Calculations on an ordered alloy with Be on 1 of 8 Al sites in AlN [P63mc] (wurtzite structure, neutral Al7BeN8 cell of symmetry P3m1, in tension along [0001], other stresses relaxed) with DFT (r2SCAN) yield an interatomic distance of the most elongated Be-N neighbor pair at 0% strain in tension of 1.828 Å, an interatomic distance of the most elongated Be-N neighbor pair at 1% strain in tension of 1.794 Å, an interatomic distance of the most elongated Be-N neighbor pair at 2.5% strain in tension of 1.770 Å, an interatomic distance of the most elongated Be-N neighbor pair at 5% strain in tension of 1.788 Å, an interatomic distance of the most elongated Be-N neighbor pair at 7.5% strain in tension of 1.844 Å and an interatomic distance of the most elongated Be-N neighbor pair at 8.8% strain in tension of 1.889 Å.